Computed values

crystal, space group, system, functional, remark, result
combined attack by HF(aq) and H₃O⁺(aq) on the SiON model cluster Si(NH₂)₂(OH)-OSiH₃ with rupture of the Si–O bond, -, "reactants plus 3 explicit H2O, preformed etchant complex conc. 1 M, associative mechanism", ωB97M-V/SMD//B3LYP-D4, this method missed its lab check, "Gibbs energy of the reactant complex relative to the separated reactants (25 °C) -20.4 kJ/mol; Gibbs energy of the first transition state relative to the separated reactants (Si-F forms and 2 H transfers, 25 °C) -11.8 kJ/mol; Gibbs energy of the first intermediate relative to the separated reactants (adduct, 25 °C) -65.5 kJ/mol; Gibbs energy of the second transition state relative to the separated reactants (2 H transfers, 25 °C) -60.8 kJ/mol; Gibbs energy of the second intermediate relative to the separated reactants (adduct, 25 °C) -108.2 kJ/mol; Gibbs energy of the third transition state relative to the separated reactants (Si-O forms, 25 °C) -87.9 kJ/mol"
C diffusion along the Σ9 (114)[1-10] symmetric tilt grain boundary in bcc W, -, -, GGA-PBEsol, the same calculation in r2SCAN missed its lab check, segregation energy from its most stable site in bulk W (negative if bound) -3.18 eV
Ni(CO)⁻ formation through loss of neutral C₂H₄ in DEA to gaseous Ni(C₂H₄)(CO), -, -, B2GP-PLYP-D3(BJ)//ωB97X-D3(BJ), not checked against measurements, thermochemical threshold energy at 0 K 1.10 eV
gas-phase formation of SiH₂ClNHNH₂ and HCl from SiH₂Cl₂ and N₂H₄ by protonolysis, -, -, transition-state theory with Eckart tunneling on ωB97M-V//ωB97X-D3(BJ), this method missed its lab check on rates, "log10 of the rate constant in cm³ molecule⁻¹ s⁻¹ (100 °C, high-pressure limit) -18.3; log10 of the rate constant in cm³ molecule⁻¹ s⁻¹ (200 °C, high-pressure limit) -17.4; log10 of the rate constant in cm³ molecule⁻¹ s⁻¹ (300 °C, high-pressure limit) -16.8; log10 of the rate constant in cm³ molecule⁻¹ s⁻¹ (400 °C, high-pressure limit) -16.3"
amorphous InGaZnO4 (cooled at 270 K/ps), -, "Zn atom (bonded to 4 O; 2.55 Å from the defect) at interstitial H (charge -1; as a hydroxyl; nearest metals Zn at 2.5 Å, Ga at 2.6 Å, Zn at 2.6 Å, Ga at 2.8 Å and In at 2.8 Å)", HSE06 on r2SCAN geometries, "such values missed their lab check; a learned potential made the glass; it may ionize in a larger cell; metals trap two of the electrons, and in HSE06 such forms are almost never as stable as charge +1", quadrupole coupling C_Q of ⁶⁷Zn -14.9 MHz
gaseous VO(OH)3, -, name: trihydroxooxovanadium, binary-encounter-Bethe (BEB) theory on Hartree-Fock orbitals with an ωB97M-V threshold, not checked against measurements; Hartree-Fock's electronic state may differ from DFT's, "electron-impact ionization rate coefficient (Maxwellian electrons, kT = 2 eV) 5.5e-17 m³/s; electron-impact ionization rate coefficient (Maxwellian electrons, kT = 3 eV) 6.9e-16 m³/s; electron-impact ionization rate coefficient (Maxwellian electrons, kT = 5 eV) 6.5e-15 m³/s; electron-impact ionization rate coefficient (Maxwellian electrons, kT = 10 eV) 4.5e-14 m³/s"
"AlMe2Cl adsorbed on fluorinated monoclinic ZrO2(-111), with 18.0 F per nm²", -, molecularly adsorbed at 0.75 per nm², r2SCAN+rVV10, "not checked against measurements; the surface is metastable, as it has a lower form; at best metastable, as a reacted form is lower in r2SCAN+rVV10; a bond of the surface opens", adsorption energy (against half a free [AlMe2Cl]2 molecule) -0.74 eV
C, Fd-3m, "Y on C's site, in the growth that favours it most, with chemical potentials relative to the elements of -1.45 eV for Y and 0.12 eV for C", r2SCAN with HSE06 band edges, not converged with the cell's size; an unsure finite-size correction; not checked against measurements, formation energy with Fermi level at valence band top (charge +2) 16.66 eV
silicon carbide, #186, "single-layer Shockley stacking fault, (4,2) in Zhdanov's notation, in the (0001) plane, polytype 6H, Zhdanov indices towards the silicon face, free electron carrier density 2×10²⁰ cm^-3", HSE06 on r2SCAN geometries, not checked against measurements, fault energy -10.5 mJ/m²
amorphous In-Ga-Zn oxide (In:Ga:Zn = 1:3:6), -, "Ga atom (bonded to 4 O; 3.02 Å from the defect) at an O vacancy holding one H (charge +1; as H on metal; the missing O was bonded to 2 Ga and 2 Zn; nearest metals Ga at 1.9 Å, Zn at 2.1 Å, Zn at 2.5 Å, Ga at 3.0 Å and Zn at 3.1 Å)", r²SCAN, such values missed their lab check; a learned potential made the glass, quadrupole coupling C_Q of ⁷¹Ga 21.7 MHz; field-gradient asymmetry η 0.62
oxygen vacancy (V_O) close to the interface between amorphous Al₂O₃ and amorphous InGa₃Zn₂O₈, -, "0.4 Å from interface 2 in a-Al₂O₃, coordinated by 2 Al, 1 Ga and 1 In", r²SCAN, one site in one model; one charge is only metastable; a nearby site is lower; a lower state of another sort isn't counted; includes a wider rearrangement of the stack; not converged with the cell's size; a lower structure may be missing; the same calculation in HSE06 missed its lab check, transition level above valence band of amorphous InGa3Zn2O8 (+2/0) 2.60 eV
"HfO₂(-111) (monoclinic, hydroxylated, terminal OH 2.3/nm², bridging OH 2.3/nm²)", -, "reaction O-H* + SiMe3(NMe2) → O-SiMe3* + HNMe2 (SiMe3(NMe2) = (dimethylamino)trimethylsilane), 1.31 nm² supercell, gas pressure 10 Pa", transition-state theory on optB88-vdW//r2SCAN+rVV10, r2SCAN+rVV10 missed its lab check on sticking probabilities; the reference surface relaxed to a lower form, log10 of the reverse rate constant in s⁻¹ (250 °C) -1.0; log10 of the reaction probability per collision (250 °C) -4.6